First-principles data

monoclinic Mo6C5 (C2/m), P-on-C substitution (P_{C}) (site 2 of 3), 1 in 15; r2SCAN+SOC (remark: doubtful: it includes the strain energy of another functional's geometry); substitution energy 0.79 eV
TaWN2 (Pmm2), Ti substituting for Ta, 1 in 8; SevenNet-0 (machine-learned potential); substitution energy -1.53 eV
orthorhombic Ti3Al5 (Pmmm), Pb-on-Al substitution (Pb_{Al}) (site 1 of 4), 1 in 20; GGA-PBEsol; substitution energy 1.14 eV
monoclinic PtSeTe (Cm), Sb-on-Te substitution (Sb_{Te}) (site 1 of 3), 1 in 9; PET-OMat-S (machine-learned potential); substitution energy 0.15 eV
monoclinic PtPdGeSi (P21/m), Sb-on-Ge substitution (Sb_{Ge}), 1 in 8; GGA-PBE (remark: doubtful: it includes the strain energy of another functional's geometry); substitution energy 0.80 eV
trigonal HfZrS4 (P-3m1), Sb-on-S substitution (Sb_{S}) (next to 3 Hf), 1 in 16; PET-OMat-S+D3(BJ) (machine-learned potential); substitution energy 3.28 eV
tetragonal SnGeO2 (P4/nmm), F-on-O substitution (F_{O}) (next to 4 Ge), 1 in 16; r2SCAN meta-GGA (remark: doubtful: it includes the strain energy of another functional's geometry); substitution energy 0.60 eV
trigonal Hf2ZrS5Se (P3m1), Cl-on-Se substitution (Cl_{Se}), 1 in 4; PBE+D3(BJ); substitution energy -0.65 eV
half-Heusler LiZnN, Hg-on-Li substitution (Hg_{Li}), 1 in 16; PBE+D3(BJ) (remark: doubtful: it includes the strain energy of another functional's geometry); substitution energy 5.45 eV
monoclinic Ti2GeSi3 (C2), Zr-on-Ti substitution (Zr_{Ti}) (next to 3 Ge and 7 Si), 1 in 12; PET-OMat-S (machine-learned potential); substitution energy 0.17 eV
B2 NiAl (Pm-3m), Ga substituting for Al, 1 in 16; optB88-vdW (remark: doubtful: it includes the strain energy of another functional's geometry); substitution energy 0.72 eV
hexagonal Ta2Hf2CN3 (P-6m2), Zr-on-Hf substitution (Zr_{Hf}), 1 in 8; PET-MAD-S 1.6 (machine-learned potential); substitution energy -0.12 eV